At the DFT (r2SCAN) level, In3AlGa12Sr2Ba2 in I4mm shows an E_mix (ref. BaSrGa6Al2 and BaSrGa6In2, both P4mm) of -0.348 meV/atom. According to DFT (r2SCAN), InAlGa6SrBa in Imm2 has an E_mix (ref. BaSrGa6Al2 and BaSrGa6In2, both P4mm) of -0.074 meV/atom. At the DFT (r2SCAN) level, Ba2Sr2Ga12Al3In in I4mm shows an E_mix (ref. BaSrGa6Al2 and BaSrGa6In2, both P4mm) of -0.782 meV/atom.